First-principles data

Formula, Space group, Theory, Result
CoMnO₃(OH), "Pm, #6", r2SCAN+U, density ρ 5.33 g cm⁻³; energy relative to the most stable decomposition products 36 meV atom⁻¹
Lu4BiO4I, Cmmm, optB86b-vdW, density ρ 9.85 g cm⁻³; energy relative to the most stable decomposition products 21 meV atom⁻¹
Li₂Ba₂MnO₄F₃, "P4̄2₁m, #113", r2SCAN, density ρ 4.28 g cm⁻³; energy relative to the most stable decomposition products 34 meV atom⁻¹; crystal binding energy relative to isolated atoms 4.97 eV/atom
CrTiTaO₆, "Cm, #8", r2SCAN, density ρ 6.47 g cm⁻³; energy relative to the most stable decomposition products 4 meV atom⁻¹; crystal binding energy relative to isolated atoms 6.68 eV/atom
La₂AsTe, "R3̄m, #166", r2SCAN, density ρ 6.24 g cm⁻³; crystal binding energy relative to isolated atoms 5.15 eV/atom; density of states at the Fermi energy 0.453 per eV per atom
Sn2(BO3)Br, P-3c1, PBE, density ρ 4.40 g cm⁻³; crystal binding energy relative to isolated atoms 4.93 eV/atom
HfTi₂Ni₉, "P6₃/mmc, #194", r2SCAN, density ρ 9.42 g cm⁻³; energy relative to the most stable decomposition products 17 meV atom⁻¹; crystal binding energy relative to isolated atoms 5.26 eV/atom; density of states at the Fermi energy 0.26 per eV per atom
LaYCoMnO₆, "P1̄, #2", r2SCAN, density ρ 6.39 g cm⁻³; crystal binding energy relative to isolated atoms 6.12 eV/atom
NaHgO, "I4/mmm, #139", r2SCAN+rVV10, density ρ 7.62 g cm⁻³; energy relative to the most stable decomposition products 46 meV atom⁻¹; crystal binding energy relative to isolated atoms 2.56 eV/atom
EuTh₂As₂, "Pnma, #62", r2SCAN, density ρ 9.03 g cm⁻³; energy relative to the most stable decomposition products 200 meV atom⁻¹; crystal binding energy relative to isolated atoms 5.09 eV/atom; density of states at the Fermi energy 0.70 per eV per atom
SrPdAs, "P6₃/mmc, #194", r2SCAN, density ρ 6.28 g cm⁻³; energy relative to the most stable decomposition products -50 meV atom⁻¹; crystal binding energy relative to isolated atoms 4.00 eV/atom; density of states at the Fermi energy 0.61 per eV per atom
CsNiF₆, "R3̄, #148", r2SCAN+U, density ρ 4.02 g cm⁻³; energy relative to the most stable decomposition products 59 meV atom⁻¹; density of states at the Fermi energy 0.93 per eV per atom